Formula; Method; Remark; Threshold shift [V]; Added thickness [Å]; Energy per cation from its crystalline oxide [eV]
amorphous SiO2/largely crystalline HfO2 with an oxide layer whose cations are 75% Y and 25% P; DFT (r2SCAN); a learned potential made the glass; -0.339; 2.918; -0.375
amorphous SiO2/largely crystalline HfO2 with an oxide layer of Al, at 10.9×10¹⁴ cations/cm²; DFT (r2SCAN); "a learned potential made the glass; this method failed its lab check"; 0.295; 2.926; 0.396
a-SiO2/largely crystalline HfO2 with a dipole layer of P oxide dosed at 3.6×10¹⁴ cations cm⁻²; DFT (r2SCAN); "a learned potential made the glass; this method failed its lab check"; -0.430; 2.062; -0.818
amorphous SiO2/largely crystalline HfO2 with an oxide layer of 50% Sn and 50% Sr; DFT (r2SCAN); a learned potential made the glass; -0.624; 2.588; -0.274
amorphous SiO2/largely crystalline HfO2 with a mixed oxide layer of 50% Ca and 50% Ce at 10.9×10¹⁴ cations/cm²; DFT (r2SCAN); "a learned potential made the glass; this method failed its lab check"; -0.842; 3.756; -0.046
amorphous SiO2/largely crystalline HfO2 with an oxide layer whose cations are 75% Zr and 25% La; DFT (r2SCAN); a learned potential made the glass; -0.254; 2.717; 0.102
amorphous SiO2/largely crystalline HfO2 with an oxide layer whose cations are 75% Nb and 25% Ge; DFT (r2SCAN); a learned potential made the glass; -0.160; 3.223; 0.102
amorphous SiO2/largely crystalline HfO2 with an oxide layer of 75% Tb and 25% Sc; DFT (r2SCAN); a learned potential made the glass; -0.254; 2.485; -0.027